Ta(CH3OH)(CH3O)(NH) adsorbed on N-terminated ε-TaN(10-11); rev-vdW-DF2; shortest bond from adsorbate Ta to surface N: 2.13 Å; shortest bond from adsorbate Ta to surface Ta: 2.72 Å; shortest bond from adsorbate O to surface Ta: 2.15 Å; shortest bond from adsorbate N to surface Ta: 2.17 Å; longest Ta-O bond length within the adsorbate: 2.13 Å; longest C-O bond length within the adsorbate: 1.46 Å